Formula, Case, Functional, Remark, Transition level below conduction band (+2/+1) [eV], Transition level below conduction band (+1/0) [eV], Transition level above valence band (+2/+1) [eV], Transition level above valence band (+1/0) [eV]
self-trapped holes (a peroxide at charge +2) in amorphous InGaZnO4 of low density (4.75 g/cm³), "on atoms within a few Å of an O site at the top of the valence band, originally bonded to Zn at 1.91 Å, Zn at 1.98 Å, In at 2.06 Å", HISS, "a learned potential made the glass; not checked against measurements, and a related check on crystals missed; a single hole may be bound too weakly; one site in one model", 2.52, 2.24, 1.09, 1.37